amorphous InGaZnO4 of low density (4.75 g/cm³), In atom (bonded to 4 O at 2.03 to 2.16 Å), defect-free, quenched sample 1
functional: r2SCAN with semicore states
remark: such values missed their lab check, which had only other elements; a learned potential made the glass
¹¹⁵In quadrupole coupling C_Q (eQV_zz/h): -400 MHz